{"formula": "W3VS7Se", "sg": "No. 6", "case": "neutral point defect Vac_{S} (site 3 of 7), 24-atom simulation cell", "xc": "r2SCAN", "density of states within about 0.4 eV of the Fermi energy [states/eV per atom]": 0.210, "DOS spin polarization near EF [%]": -16.00, "net magnetic moment of the simulation cell (spin only) [μB]": 1.529, "maximum atom-resolved spin moment [μB]": 0.900}